Simulation summary

At the TM level, Ni3Pt3Co in Imm2 shows a mean density of states in a window of roughly ±0.2 eV centred on EF of 1.054 states/eV per atom, a degree of spin polarisation around EF of -61.53 % and a highest spin magnetic moment among all atomic sites of 1.938 μ_B. At the WC level, ZnCd3STe3 in Amm2 (remark: doubtful: the gap is so narrow that the bands may be crossed or inverted) shows a computed energy gap of 0.02 eV. According to r2SCAN, the Sn2Pd6Sc (10-10) surface in P-62m (6.5-Å-thick slab) has a WF of 4.62 eV. According to HISS+SOC, the SnCoY (100) surface in Pnma (3.6-Å-thick slab) (remark: doubtful: this k-mesh is coarse for a metal) has an E_vac − E_CBM of 3.21 eV. According to PET-OMat-S+D3(BJ) (machine-learned potential), the (010) surface of Cd2ZnTe3 in Cc (6.7 Å film) has an E_surf of 0.41 J/m2. According to r2SCAN, Pb substituting for V in scheelite-type ScVO4 in I41/a (1 in 4) has a cell length a of 4.968 Å, a cell length c of 10.63 Å, an average nearest-neighbor distance at the 4-coordinate dopant site of 2.057 Å and a relative change in volume per atom of 4.939 %. According to PBEsol, a neutral native thallium interstitial in RhTlAgF6 in P312 (27-atom supercell, referenced to the pure elements) has a defect formation energy of -1.62 eV. According to PBEsol, lanthanum at the barium position in Ba2N2At in P-1 (site fraction 1/12) has a ΔE_sub of -0.62 eV. At the mTASK level, Br substituting for O (4-fold site) in PbO2 in Pnma (1 in 16) shows a mean density of states in a window of roughly ±0.4 eV centred on EF of 0.077 states/eV per atom. According to vdW-DF-C09, Pb2IrLiO6 in R3 has a mean density of states in a window of roughly ±0.4 eV centred on EF of 0.372 states/eV per atom. According to r²SCAN+D3(BJ)-ATM, PdRhTi4 in P4/mmm has a volume per atom of 15.4 Å3/atom. According to PBEsol, yttrium at the lanthanum position in Co2LaBP in I4mm (site fraction 1/5) has a ΔE_sub of -0.04 eV.